{"formula": "Pt₂ZrS₂Se₄", "sg": "Cm", "xc": "optB88-vdW", "calculated lowest direct band-gap energy E_dir [eV]": 0.875}
{"formula": "3C-SiC", "sg": "F4̄3m", "case": "Mn substituting for Si (MnSi), 1 in 16", "xc": "PBEsol", "total magnetic moment per cell [μ_B]": 3, "max. atomic spin moment ms [μ_B]": 2.303}
{"formula": "Al₃PtFe₂", "sg": "P4/mmm", "xc": "PBEsol", "cell parameter a [angstrom]": 2.912, "cell length c [angstrom]": 8.703, "crystal density [g/cm3]": 8.723, "mean nearest-neighbor separation [angstrom]": 2.478, "separation of the closest pair of atoms [angstrom]": 2.435}
{"formula": "AuCa₂N", "sg": "Cmcm", "case": "Bi substituting for Au (BiAu), 25% Bi", "xc": "r²SCAN+D3(BJ)", "remark": "doubtful: the moment doesn't fit the electron count, so bands are partly filled on this k-mesh", "total magnetic moment per cell [μ_B]": 1.039, "max. atomic spin moment ms [μ_B]": 0.145}
{"formula": "KIBr6", "sg": "C2/m", "case": "Cs substituting for K, 1 in 4", "xc": "ωB97X", "calculated largest spacing between adjacent energy levels near the Fermi level [eV]": 5.991, "calculated E_LUMO − E_HOMO [eV]": 5.991}
{"formula": "Cu₂SrBaS₂F₂", "sg": "P4mm", "xc": "r2SCAN", "cell parameter a [angstrom]": 4.012, "cell length c [angstrom]": 8.880}
{"formula": "Pb₄S₃Te", "sg": "Cm", "case": "neutral interstitial H (Hᵢ), 32-atom cell, from the pure elements", "xc": "BEEF-vdW", "remark": "doubtful: it includes the strain energy of another functional's geometry", "formation energy E_f [eV]": 1.11}
{"formula": "Cu₂IrO₅", "sg": "C2/c", "case": "Se substituting for O (SeO) (2-fold site), 1 in 30", "xc": "HSE06", "D(E) averaged from about 0.4 eV below to about 0.4 eV above EF [states/eV per atom]": 0.356}